DFT results

compound & case & functional & remark & activation energy relative to the separately adsorbed reactants [eV] \\
\hline
reaction Ir(acac)3* + O* → Ir(CH3C(O)CC(CH3)O)(acac)2* + OH* on Ir(111) precovered with 5.0 O per nm² & 1.61 nm² cell, acac: acetylacetonate & RPBE//rev-vdW-DF2 & the barrier may be too high, as the path starts above the reactants' lowest state & 0.52 \\
elementary step cyclo[CH(O)CH$_2$CHCHCHCH]* + O* -> cyclo[CCHCH$_2$CH(O)CHCH]* + OH* on the Ru(10-15) surface & - & RPBE//rev-vdW-DF2 & - & 1.46 \\
the reaction H2O* + O* → 2 OH* on Mo(110) precovered with 10.7 O per nm² & 1.12 nm² cell & optB88-vdW//rev-vdW-DF2 & the same calculation in rev-vdW-DF2 missed its lab check on clean surfaces' barriers; the layer rearranges into a lower form than its reference; the layer has a lower arrangement that the search missed & 0.42 \\
*Rh(CH$_2$CHCH$_2$) + *O → *Rh(CH$_2$CHCH) + *OH on Rh(111) & - & RPBE//rev-vdW-DF2 & - & 1.65 \\